When ScCu2Zn (space group Pm-3m) is calculated with OFR2 (remark: doubtful: it includes the strain energy of another functional's geometry), the formation energy is -0.19 eV/atom.

When SbSeCl (space group Pm) is calculated with HISS+SOC (remark: doubtful: it includes the strain energy of another functional's geometry), the energy relative to the P21/m order is 130.1 meV/atom.

When NaCuMnSe2 (space group Cm) is calculated with r²SCAN, the formation energy is -0.87 eV/atom.

When ordered In$_{0.5}$Ga$_{0.5}$S$_{0.25}$Se$_{0.75}$ (space group Pm) is calculated with vdW-DF-C09 (remark: doubtful: it includes the strain energy of another functional's geometry), the formation energy is -0.56 eV/atom.

We ran LDA on MnO$_{4}$ (space group P2/m) (no spin) (remark: doubtful: it includes the strain energy of another functional's geometry) and found that its energy relative to the ferromagnetic start is -101.0 meV per Mn atom.

When Ti$_{3}$Co$_{5}$Al$_{2}$ (space group P4/mmm) is calculated with GGA-PBEsol, the volume is 12.1 Å³/atom.

We ran MS2 on SbGa$_{3}$P$_{4}$ (space group P3m1) and found that its density of states within about 0.2 eV of the Fermi level is 0.337 states/eV per atom.

When SrMgSCl2 (space group P2/m) is calculated with TASK (remark: doubtful), the electron effective mass is 0.57 m_e.

We ran DD-PBE0 on perfluoromethane phase II (at 1 GPa) and found that its calculated band gap is 17.22 eV.

When C$_{2}$N$_{2}$S$_{2}$Se (space group Pnma) is calculated with HISS, the electron effective mass is 0.78 m_e.

We ran r²SCAN on TiCoRhSi (space group Cmmm) (+2% biaxial strain in the (001) plane, other dimensions held) and found that its mean distance to the nearest neighbour is 2.588 Å, its shortest distance from Ti to its first shell of neighbours is 2.560 Å and its longest distance from Ti to its first shell of neighbours is 2.877 Å.

When Mn$_{3}$Pt$_{4}$Cu (space group P4/mmm) is calculated with r²SCAN (remark: not the ground state; doubtful: it relaxed to a cell whose proportions differ from the given one's by over 8%), the formation energy is -0.56 eV/atom.

We ran LDA on YPtSn (space group F-43m) (remark: without LO-TO splitting) and found that its highest zone-center phonon is 179 cm-1.

When V4C3O (space group R-3m) is calculated with GGA-PBEsol, the formation energy is -0.89 eV/atom.

We ran rev-vdW-DF2 on ScSeF (space group C2/m) (on the lattice of InSeF) and found that its bulk modulus is 17 GPa.

When indium sesquitelluride (space group Cmc2$_{1}$) (-0.5% biaxial strain in the (001) plane) is calculated with rev-vdW-DF2, the energy relative to the unstrained cell is 0.315 meV/atom and the mean in-plane stress, positive in tension is -0.282 GPa.